{"formula": "tetragonal O3PbTi", "sg": "P4mm", "xc": "QSGW", "calculated Eg [eV]": 4.24}